| Formula | Symmetry | Case | Method | Total spin moment per cell [Bohr magnetons] | Maximum local spin moment [Bohr magnetons] |
|---|---|---|---|---|---|
| Ba2ZnReO6 | Fm-3m | neutral O vacancy, 40-atom cell | r2SCAN+rVV10 | 6 | 1.113 |
| pyrite platinum dinitride | - | point defect Ni_N, 1 in every 16 substituted | DD-r2SCANH | 1 | 0.644 |